Simulation summary

Within GGA-PBEsol, a Bi_W center (next to 2 Ta and 6 W) in Ta2W3Mo in Cmm2 (with 16.7% bismuth) is found to have a lattice constant a of 3.238 Å, a lattice constant b of 4.537 Å, a lattice constant c of 13.75 Å, a mean distance from the doped site to its 8 nearest neighbours of 2.878 Å and a change in volume per atom of 3.766 %.
A (1 1 1)-oriented surface of simple cubic Ge (7.7-Å-thick slab) was studied in GGA-PBEsol, where its density of states within about 0.2 eV of the Fermi level equals 0.495 states/eV per atom.
An O_F center (site 3 of 3) in CdMg3F8 in C2/m (with 6.25% oxygen) was studied in r²SCAN (remark: doubtful), where its largest spin moment on one atom equals 0.751 μB.
Within PBE+D3(BJ), a P_S center (site 1 of 5) in Nb2W2S5Se3 in P3m1 (site fraction 1/15) is found to have a density of states within about 0.4 eV of the Fermi level of 0.376 states/eV per atom.